Simulation summary

r²SCAN+D4 predicts that Ge4Se3S (space group P-1, triclinic) has a ρ of 4.98 g cm⁻³ and an energy above the convex hull of competing phases of 21 meV atom⁻¹.
DFT (r2SCAN) predicts that Ni2Se (space group P4/nmm, tetragonal) has an rms electron velocity at the Fermi level of 3.49 10⁵ m/s, a Drude plasma frequency for E ∥ a of 4.88 eV, an ω_p,b of 4.88 eV and a c-axis plasma frequency of 3.64 eV.